DFT results

Compound  Space group  System  Method  Result
potassium tetrafluoroargentate(II) (K2AgF4)  C2/m, monoclinic  -  LDA  computed bandgap energy 0.0 eV
YTlS2  R-3m, rhombohedral  -  PBE0@PBE  computed Eg^dir 4.042 eV
ZnCa4O5  R-3m, rhombohedral  -  PW91  reciprocal of the direction-averaged inverse hole effective mass 0.959 m_0
SnSe2  -  sheet  PBE  cell length a 3.869 Å; ⟨dNN⟩ 2.746 Å; vertical distance between the top and bottom atoms 3.192 Å; distance from tin to the closest atom in its first coordination shell 2.746 Å; longest center-to-vertex distance in the Sn coordination polyhedron 2.746 Å
Zn2MnBa  P4/mmm, tetragonal  AFM stacking of FM (110) layers  PBE  average volume per atom 22 Å3/atom
HfWTi2O8  C222  +3% biaxial strain in the (001) plane, other dimensions held  PBEsol  density of electronic states g(E) within roughly 0.4 eV on either side of the Fermi level 0.496 states/eV per atom; spin polarization near the Fermi level 58.21 %; largest local magnetic moment (spin contribution) 0.556 μ_B; average in-plane stress (σxx + σyy)/2 (tensile > 0) 9.963 GPa
rock-salt ScBi  Fm-3m  -  rev-vdW-DF2  density of electronic states g(E) within roughly 0.2 eV on either side of the Fermi level 0.199 states/eV per atom; mean Fermi velocity ⟨vF⟩ 6.185 10⁵ m/s
MgCu2-type Al2Sc  -  -  SevenNet-0 (machine-learned potential)  average volume per atom 18 Å3/atom
Mo2WNi  Cmm2, orthorhombic  uniaxial strain ∥ [100]: +1.6%  PET-OMAD-S (machine-learned potential)  strain energy 2.526 meV per atom; uniaxial tensile stress (negative in compression) 3.599 GPa
rock-salt zirconium nitride  -  -  TPSS  density of electronic states g(E) within roughly 0.2 eV on either side of the Fermi level 0.336 states/eV per atom; mean Fermi velocity ⟨vF⟩ 10.13 10⁵ m/s
Co2PdPbO4  P2/m, monoclinic  uniaxial strain ∥ [010]: +0.75%  PBEsol  cell length a 4.862 Å; b-axis lattice constant 2.936 Å; length of lattice vector c 6.541 Å; theoretical density 9.082 g/cc; ⟨dNN⟩ 1.969 Å; distance from oxygen to the closest atom in its first coordination shell 1.846 Å
Cd2SeTe  P3m1, trigonal  biaxially strained by -0.8% in the (0001) plane  bond-order (force field)  average volume per atom 30 Å3/atom